Simulation summary

PtCuCaGe2 (100) surface (space group I-4m2), 4.2 Å film by r2SCAN -> surface energy γ 0.93 J/m^2
In3Zn2 (100) surface (space group P4/mbm), 7.2 Å film by HSE06 (remark: doubtful: it includes the strain energy of another functional's geometry) -> surface energy γ 0.43 J/m^2
Sc3YMg3 (0001) surface (space group P6_3/m), 10.5 Å film by PBEsol -> surface energy γ 1.07 J/m^2
Ni4Pd2Pt (11-20) surface (space group R3m), 4.0 Å film by EAM (force field) -> surface energy γ 2.09 J/m^2
Mo2CSi (11-20) surface (space group P-6m2), 5.9 Å film by PET-MAD-S 1.6 (machine-learned potential) -> surface energy γ 2.68 J/m^2
AgMgP (110) surface (space group F-43m), 8.6 Å film by PBEsol -> surface energy γ 0.78 J/m^2
FeCr3 (0001) surface (space group R-3m), 6.4 Å film by r2SCAN (remark: doubtful) -> surface energy γ 2.58 J/m^2
PdV (110) surface (space group P4/mmm), 3.8 Å film by SevenNet-l3i5 (machine-learned potential) -> surface energy γ 1.81 J/m^2
ordered PdIn0.5Ga0.5 (110) surface (space group P4/mmm), 6.5 Å film by PET-MAD-S 1.6 (machine-learned potential) -> surface energy γ 0.94 J/m^2
Ni2Y3Si2 (010) surface (space group Immm), 8.1 Å film by LDA (remark: doubtful: it includes the strain energy of another functional's geometry) -> surface energy γ 1.63 J/m^2
ZrPtIn (space group F-43m), (110) surface, 6.7 Å film by HSE06 (remark: doubtful: it includes the strain energy of another functional's geometry) -> surface energy γ 1.55 J/m^2
Ga4BP4Sb (11-20) surface (space group R3m), 7.6 Å film by LDA (remark: doubtful: it includes the strain energy of another functional's geometry) -> surface energy γ 0.61 J/m^2
TaGaO4 (010) surface (space group Pna2_1), 9.3 Å film by TM (remark: doubtful: it includes the strain energy of another functional's geometry) -> surface energy γ 1.85 J/m^2
Pt8Nb (001) surface (space group I4/mmm), 7.8 Å film by SevenNet-l3i5 (machine-learned potential) -> surface energy γ 1.68 J/m^2
Ta6WC7 (space group C2/m), (100) surface, 9.8 Å film by WC (remark: doubtful: it includes the strain energy of another functional's geometry) -> surface energy γ 2.49 J/m^2
VHfTaO6 (space group P42nm), (100) surface, 4.7 Å film by r2SCAN -> surface energy γ 1.33 J/m^2
Sn2BaCs2S4 (010) surface (space group C2/m), 6.2 Å film by HISS (remark: doubtful: it includes the strain energy of another functional's geometry) -> surface energy γ 0.30 J/m^2
ordered InP0.5As0.5 (100) surface (space group Pmn2_1), 8.5 Å film by HISS (remark: doubtful: it includes the strain energy of another functional's geometry) -> surface energy γ 0.67 J/m^2
Ta2WMn (space group Fm-3m), (110) surface, 6.6 Å film by PBEsol -> surface energy γ 3.18 J/m^2
In3Pt2La3 (10-10) surface (space group P-62m), 6.7 Å film by PET-OMat-S (machine-learned potential) -> surface energy γ 0.95 J/m^2
CuGeNO (space group Pmc21), (010) surface, 13.5 Å film by r2SCAN -> surface energy γ 1.51 J/m^2
Ta3VW2 (space group P4/mmm), (110) surface, 9.0 Å film by PBEsol -> surface energy γ 2.92 J/m^2
GaRuMg (100) surface (space group Amm2), 14.7 Å film by PET-MAD-S 1.6 (machine-learned potential) -> surface energy γ 1.45 J/m^2
Mo4V (100) surface (space group C2/m), 18.9 Å film by MS-PBEl (remark: doubtful: it includes the strain energy of another functional's geometry) -> surface energy γ 3.11 J/m^2
Hf2RuSi2 (space group P4/mbm), (100) surface, 15.6 Å film by MACE-MPA-0 (machine-learned potential) -> surface energy γ 2.20 J/m^2
ordered K2.5Li0.5Sb (10-10) surface (space group R-3m), 5.1 Å film by r2SCAN+D3(BJ) -> surface energy γ 0.34 J/m^2
NiPt2 (100) surface (space group I4/mmm), 8.1 Å film by PBEsol -> surface energy γ 2.39 J/m^2
InPt2Ti2 (100) surface (space group P4/mbm), 11.0 Å film by PBEsol -> surface energy γ 2.13 J/m^2
Cu2RhFe (100) surface (space group I-4m2), 5.5 Å film by PBEsol -> surface energy γ 2.31 J/m^2
TiBaS4 (001) surface (space group C2/c), 5.6 Å film by PET-MAD-S 1.6 (machine-learned potential) -> surface energy γ 0.24 J/m^2
Rb4KH5 (space group R-3m), (11-20) surface, 6.2 Å film by LDA (remark: doubtful: it includes the strain energy of another functional's geometry) -> surface energy γ 0.37 J/m^2
In6Ir4Ba (001) surface (space group I-42m), 9.9 Å film by PBEsol -> surface energy γ 1.30 J/m^2